First-principles data

r2SCAN meta-GGA predicts that Y2Pd5Si2 (#123) has a formation enthalpy of -0.99 eV atom⁻¹.